1. Ga2BN3 in Imm2, (100) surface, 8.8 Å film: HLE17 E$_{vac}$ − E$_{CBM}$ 4.2 eV
2. CaSiN2 in I-42d: DFT-LDA hole eff. mass (directional harmonic avg.) 1.293 m0
3. triclinic RhAsP in P1: B3PW91 theoretical maximum gap around the Fermi energy 1.265 eV, theoretical HOMO-LUMO gap 1.265 eV
4. orthorhombic TaCo$_5$ in Cmmm: HSE06 hybrid DFT N(E) within ~0.2 eV of E$_F$ 0.289 states/eV per atom, spin polarization near the Fermi level 16.47 %, largest on-site spin moment 1.782 μB
5. monoclinic Ga$_2$Al$_{10}$SiAs$_5$Sb$_6$ in Cm, short dopant–dopant distance: HSE06 hybrid DFT (remark: doubtful: it includes the strain energy of another functional's geometry) pair association energy (negative favors association) -0.054 eV
6. Ba2Sn2Sb3 in P-1: rMS-RPBEl N(E) within ~0.4 eV of E$_F$ 0.349 states/eV per atom
7. MnNi6Zn in P4/mmm, neutral Ni vacancy (site 2 of 2), 32-atom cell, from the pure elements: DFT (PBEsol) E$_f$ 1.8 eV
8. Sc2VFeO6 in P21/c: GAM N(E) within ~0.4 eV of E$_F$ 0.734 states/eV per atom, spin polarization near the Fermi level 3.49 %, largest on-site spin moment 3.816 μB
9. rhombohedral In$_3$Te$_4$ in R-3m: rVV10 lattice parameter a 4.396 Å, length of lattice vector c 40.59 Å [experiment: a = 4.27, c = 40.9 Å (hR7)]
10. Be2Zn4TeSe5 in Cm: r2SCAN meta-GGA cell volume per atom 22 Å³/atom
11. (010)-oriented monoclinic Ca$_2$Pd$_2$Bi surface in C2/c, 11.3-Å-thick slab: DFT (PBEsol) work function φ 3.6 eV
12. GaB3N3P in P3m1, (11-20) surface, 7.2 Å film: DFT (PBEsol) specific surface energy 0.1 J/m^2